formula & theory & remark & relative energy of substitutional Cu, referenced to the most stable Cu state there [eV] & ΔE(Cu_Ir–V_Ir) vs. the lowest-energy Cu configuration there [eV] & energy of the Cu interstitial/interstitialcy relative to the lowest-energy Cu configuration there [eV] \\
\hline
Cu diffusing along the Σ7 (321) grain boundary with symmetric tilt about [$\bar{1}$11] in face-centred cubic Ir & PBEsol & the same calculation in r2SCAN missed its lab check & 0.00 & 1.37 & 0.90 \\